Simulation summary

MgIrO4 (space group P21/c), (10-1) surface; DFT-r2SCAN; WF: 6.26 eV
LiSrN (space group P4₂/mmc); r2SCAN+rVV10; calculated bandgap: 0.58 eV
SmNiIr (space group Imma); DFT-r2SCAN; ρ: 13.18 g cm⁻³; energy above the lowest-energy combination of other phases: -23 meV/atom; DOS at the Fermi level: 0.75 per eV per atom
PtPb₂ (space group I4/mcm); r2SCAN+rVV10 (remark: with spin-orbit coupling); energy above the lowest-energy combination of other phases: 67 meV/atom
V₅B₆ (space group Cmmm), NSP calculation; DFT-r2SCAN; calculated bandgap: 0.00 eV
Cs₂Bi₂O₅ (space group Imma), (100) facet; DFT-r2SCAN; WF: 4.86 eV
Ba8Bi4O17 (space group Cm); DFT-HSE06; ΔEf: -1.98 eV/atom
TlFeSe₂ (space group C2/m), (100) facet; DFT-r2SCAN; γ_surf: 0.20 J m-2
HfBi₄ (space group P4/mcc); r2SCAN+rVV10; cell volume per atom: 30.3 Å^3/atom
ZrCoGe (space group Pnma); DFT-r2SCAN; magnetic-moment-induced volume change ΔV/V: 1.73 %; magnetic deformation ΣM: 0.98 %
ZnScGaO₄ (space group R3m), (112̄0) facet; r2SCAN+rVV10; electron affinity at the semilocal level: 3.04 eV; ionization energy (IE) calculated with a semilocal XC functional: 5.96 eV
Sr₆YGa(BO₃)₆ (space group R3̄); DFT-HSE06; calculated bandgap: 6.46 eV